{"compound": "amorphous InGaZnO4 (a-InGaZnO4)", "system": "O atom (bonded to 2 In and 1 Ga; 3.65 Å from the defect) at interstitial H (charge +1; as a hydroxyl; nearest metals In at 2.3 Å, Ga at 2.4 Å, In at 2.5 Å, Ga at 2.6 Å and Ga at 2.9 Å)", "method": "r2SCAN meta-GGA", "remark": "not checked against measurements; a learned potential made the glass; without the cell's charged background, about 0.2 eV higher per unit of positive charge; with the core hole its sign may differ", "ΔE_B(O 1s, initial state) with respect to the pristine-film O average [eV]": -0.50, "O 1s BE shift (initial state only, same atom, defective minus pristine) [eV]": 0.07}